We ran r²SCAN+SOC on Cd substituting for In in MgTiPdIn (space group P4mm) (1 in 8) and found that its density of states within about 0.4 eV of the Fermi energy is 0.724 states/eV per atom.
We ran HISS on LuNbO₆Sr₂ double perovskite(010) (8.7 Å slab) and found that its CBM depth below vacuum is 1.88 eV.
We ran HSE12+SOC on PdNi2B (space group Cmcm) (remark: doubtful: it relaxed to a cell whose proportions differ from the given one's by over 8%) and found that its density of states within about 0.4 eV of the Fermi energy is 0.305 states/eV per atom.
When orthorhombic Pd₂PtZr (space group #63) is calculated with DFT-PBEsol, the compression modulus is 212 GPa.
When orthorhombic BeS₃Zn₂(010) (space group #44) (11.0 Å slab) is calculated with DFT-PBEsol, the CBM depth below vacuum is 3.12 eV.
We ran DFT-r2SCAN on tetragonal AgPtZr₄(101) (space group #123) (9.5 Å slab) and found that its ⟨dNN⟩ is 2.882 Å, its film thickness t from the outermost nuclear positions is 8.298 Å and its shortest nearest-neighbor distance is 2.707 Å.
We ran DFT-r2SCAN on orthorhombic InN₂Y (space group #47) and found that its electron effective mass is 0.18 mₑ.
We ran HSEsol+SOC on monoclinic PbSe₆Sn₅(010) (space group #12) (6.3 Å slab) and found that its work function is 4.53 eV.
When V_Ge⁰ in trigonal AgAl₃Ge₂Y₃ (space group #157) (27-atom supercell, elemental reference states) is calculated with DFT-PBEsol, the formation enthalpy is 2.33 eV.
When tetragonal Cr₄MgMnSe₈ (space group #119) is calculated with GW (G0W0@r²SCAN), the calculated largest gap near EF is 1.747 eV and the calculated HOMO-LUMO energy gap ΔEHL is 1.747 eV.
We ran DFT-PBEsol on V_Sc⁰ (site 2 of 2) in rhombohedral LuO₆Sc₂Y (space group #146) (40 atoms/cell) and found that its M_tot per cell is 3 μB and its maximum spin magnetic moment on a single atom is 0.459 μB.
We ran PBEsol+DMFT on Pt_Ti⁰ (6-fold site) in hexagonal Ge₂PtTi₆ (space group #189) (27 atoms/cell) and found that its largest long-lived d-shell local moment in the paramagnetic state is 0.226 μB and its max. d-shell μ_inst is 1.665 μB.
We ran DFT-HSE06 on the (100) surface of BeHgZnS3 (space group Imm2) (5.6 Å film) and found that its specific surface energy is 0.42 J m⁻².
We ran DFT-HSE06 on monoclinic AuCaGaMgZn (space group #5) and found that its calculated energy band gap is 0.00 eV.
When orthorhombic AlCa₅Ga₂ (space group #69) is calculated with r²SCAN+SOC, the density of states within about 0.4 eV of the Fermi energy is 0.735 states/eV per atom.
We ran optB86b-vdW on trigonal HfNbS₆Zr (space group #149) and found that its calculated energy band gap is 0.00 eV.